First-principles data

Within DFT-HSE06, BeGa4As4Te (R3m) is found to have a calculated direct band gap of 1.26 eV.
Within DFT-r2SCAN, NaScAs2O7 (C2) is found to have a max(⟨me*⟩, ⟨mh*⟩) of 4.31 m_e and an electron–hole mass asymmetry (larger mean mass divided by smaller) of 7.51.
Within DFT-r2SCAN, LiMgPt2 (Imm2) is found to have a magnetization M of 0.00 μB per atom.
TiTaB4 (Immm) was studied in PBEsol, quasi-harmonic to first order, where its PBEsol coefficient of linear thermal expansion (CLTE) at room temperature, averaged over the three axes equals 5.0 ×10⁻⁶ K⁻¹, its PBEsol mean coefficient of linear thermal expansion (CLTE) between 300 and 1000 K equals 6.9 ×10⁻⁶ K⁻¹ and its mode-averaged Grüneisen parameter at room temperature calculated with the PBEsol functional equals 1.46.
Within r2SCAN+rVV10, CsZnAs (P63/mmc) is found to have a magnetization M of 0.00 μB per atom.
Within DFT-r2SCAN, ScTaN2 (I41/amd) is found to have a mean atomic volume of 10.8 Å3/atom.
Within PBEsol with the coupling to phonons, LiCa (Pm-3m) is found to have a Sommerfeld coefficient of 5.00 mJ/(mol K²).
Within r2SCAN with spin-orbit coupling, LiGaTeCl2 (Pmn21) is found to have a VBM spin splitting (r2SCAN) of 27 meV, a Rashba parameter at the VBM (r2SCAN) of 0.69 eV Å, a uniaxial share of the spin texture around the valence band maximum, calculated with r2SCAN of 99 %, an overall single-axis fraction of the VBM spin texture (r2SCAN) of 99 % and a CBM spin splitting (r2SCAN) of 31 meV.